With r²SCAN, we obtain for the (11-20) facet of AlCu (#187) (slab thickness = 5.5 Å) (remark: doubtful) a density of states within about 0.2 eV of the Fermi energy of 0.453 states/eV per atom.
Calculations on TaWS4 (Cm) with PBE+D3(BJ) yield a density of states within about 0.2 eV of the Fermi energy of 0.410 states/eV per atom.
Calculations on the (11-20) surface of Ta2Nb2C3 (R3m) (7.8 Å film) with GGA-PBEsol yield a density of states within about 0.2 eV of the Fermi energy of 0.644 states/eV per atom.
With GGA-PBEsol, we obtain for the (001) surface of rock-salt MnO (Fm-3m) (4.3 Å film) (remark: not the ground state) a density of states within about 0.2 eV of the Fermi energy of 0.354 states/eV per atom, a spin polarization near the Fermi level of -13.20 % and a maximum local spin moment of 4.274 μ_B.
Calculations on PbSi2 (#156) with GGA-PBE yield a density of states within about 0.2 eV of the Fermi energy of 0.096 states/eV per atom.
With DFT-LDA, we obtain for a sheet of HgPBr (Cm) (2 layers) a density of states within about 0.2 eV of the Fermi energy of 0.160 states/eV per atom.
With SCAN, we obtain for IrMoO5 (#38) a density of states within about 0.2 eV of the Fermi energy of 0.237 states/eV per atom.
Calculations on the (11-20) surface of TaSiC2 (P3m1) (9.7 Å film) with GGA-PBE yield a density of states within about 0.2 eV of the Fermi energy of 0.310 states/eV per atom.
Calculations on the (100) surface of γ-TiCu (P4/nmm) (6.2 Å film) with GGA-PBE yield a density of states within about 0.2 eV of the Fermi energy of 1.107 states/eV per atom.
With GGA-PBE, we obtain for VSe2 (#164) (remark: not the ground state) a density of states within about 0.2 eV of the Fermi energy of 0.518 states/eV per atom, a mean Fermi speed of 3.556 10⁵ m/s, a spin polarization near the Fermi level of -2.95 % and a maximum local spin moment of 0.825 μ_B.
Calculations on the (111) facet of bcc K (slab thickness = 9.0 Å) with GGA-PBEsol (remark: doubtful) yield a density of states within about 0.2 eV of the Fermi energy of 1.032 states/eV per atom.
Calculations on the (010) facet of TiMoAl6 (#12) (slab thickness = 3.8 Å) with GGA-PBE yield a density of states within about 0.2 eV of the Fermi energy of 1.111 states/eV per atom.
Calculations on Pt3Se4Te2 (#156) with PBE+D3(BJ) yield a density of states within about 0.2 eV of the Fermi energy of 0.320 states/eV per atom.
Calculations on the (100) facet of TaW5 (#10) (slab thickness = 8.2 Å) with optB88-vdW yield a density of states within about 0.2 eV of the Fermi energy of 0.830 states/eV per atom.
With GGA-PBE, we obtain for the (010) facet of TiRuO4 (#65) (slab thickness = 10.0 Å) a density of states within about 0.2 eV of the Fermi energy of 0.468 states/eV per atom, a spin polarization near the Fermi level of -21.46 % and a maximum local spin moment of 0.870 μ_B.
With GGA-PBE, we obtain for the (100) facet of VRuN (#119) (slab thickness = 6.1 Å) a density of states within about 0.2 eV of the Fermi energy of 0.900 states/eV per atom.
Calculations on the (001) facet of ordered W0.6Mo0.4 (#12) (slab thickness = 10.0 Å) with PW91 yield a density of states within about 0.2 eV of the Fermi energy of 0.711 states/eV per atom.
With DFT-LDA, we obtain for an ultrathin sheet of β-MoTe2 (2L) a density of states within about 0.2 eV of the Fermi energy of 0.268 states/eV per atom.
Calculations on the (111) surface of PdRu3 (Pm-3m) (4.4 Å film) with GGA-PBEsol (remark: doubtful) yield a density of states within about 0.2 eV of the Fermi energy of 1.484 states/eV per atom.
With GGA-PBE, we obtain for the (10-10) facet of silver subfluoride (Ag2F) (#164) (slab thickness = 7.6 Å) a density of states within about 0.2 eV of the Fermi energy of 0.134 states/eV per atom.
With DFT-LDA, we obtain for Ni2GeSi (Pmn21) (remark: doubtful) a density of states within about 0.2 eV of the Fermi energy of 0.314 states/eV per atom.
Calculations on anti-NiAs-type RhB with PBE+rVV10L yield a density of states within about 0.2 eV of the Fermi energy of 0.132 states/eV per atom.
With r²SCAN, we obtain for the (001) facet of TaMoO4 (#14) (slab thickness = 7.4 Å) a density of states within about 0.2 eV of the Fermi energy of 0.299 states/eV per atom.
With GGA-PBEsol, we obtain for the (0001) facet of Hg3Li (#194) (slab thickness = 7.2 Å) (remark: doubtful) a density of states within about 0.2 eV of the Fermi energy of 0.587 states/eV per atom.
With r²SCAN, we obtain for the (010) facet of Pt3TeSSe4 (#8) (slab thickness = 7.6 Å) a density of states within about 0.2 eV of the Fermi energy of 0.476 states/eV per atom.
With GGA-PBE, we obtain for the (100) facet of NaFeAs (#129) (slab thickness = 3.9 Å) a density of states within about 0.2 eV of the Fermi energy of 0.597 states/eV per atom, a spin polarization near the Fermi level of 29.68 % and a maximum local spin moment of 2.202 μ_B.
With GGA-PBEsol, we obtain for the (110) facet of L10 NiCu (#123) (slab thickness = 7.0 Å) (remark: doubtful) a density of states within about 0.2 eV of the Fermi energy of 1.380 states/eV per atom.
Calculations on WC-type NbN (P-6m2) with r2SCAN+rVV10 yield a density of states within about 0.2 eV of the Fermi energy of 0.084 states/eV per atom.
Calculations on the (11-20) facet of NiTeSe (#156) (slab thickness = 7.4 Å) with r2SCAN+rVV10 yield a density of states within about 0.2 eV of the Fermi energy of 0.617 states/eV per atom.
Calculations on the (110) facet of TiGeSi (#22) (slab thickness = 6.3 Å) with DFT-LDA yield a density of states within about 0.2 eV of the Fermi energy of 0.483 states/eV per atom.
Calculations on rock-salt TiN with GGA-PBEsol yield a density of states within about 0.2 eV of the Fermi energy of 0.404 states/eV per atom and a mean Fermi speed of 7.331 10⁵ m/s.
With WC, we obtain for Si2CGe (#156) a density of states within about 0.2 eV of the Fermi energy of 0.242 states/eV per atom and a mean Fermi speed of 5.408 10⁵ m/s.